Simulation summary

TPSS predicts that MoZrNb$_{2}$Ta$_{2}$N$_{6}$ [P$\bar{6}$] has a calculated energy band gap of 0.00 eV. HSE06@PBE gives Ge3SiO8 [Cmmm] (+0.5% biaxial strain in the (001) plane) a calculated energy band gap of 4.22 eV.